DFT results

Ru substituting for Al at the RuAl(110)/Ti-terminated TiN(111) coincidence interface, one antisite atom per 1.64 nm², matched at 13:21 surface cells, rotated by 11.3°, TiN strained by 1.7% and -1.2% by r2SCAN (remark: not checked against measurements; an idealized interface, with no sites tried inside the TiN; the conductor would break within itself first) -> free-surface segregation energy from a substitutional site in bulk RuAl (negative if bound) (antisite atom on the TiN fracture surface) 1.36 eV
S on the Ru site at the coincidence interface between RuAl(110) and Ta-terminated TaN(0001) in the WC structure, one solute atom per 1.51 nm², matched at 6:10 surface cells, rotated by 24.7°, TaN strained by 1.6% and -0.5% by r2SCAN (remark: not checked against measurements; an idealized interface, with no sites tried inside the TaN; the host has moments that may be an artifact; the conductor would break within itself first) -> FS segregation energy on the TaN side of the fracture with respect to substitutional solute in bulk RuAl (negative favors segregation) -5.04 eV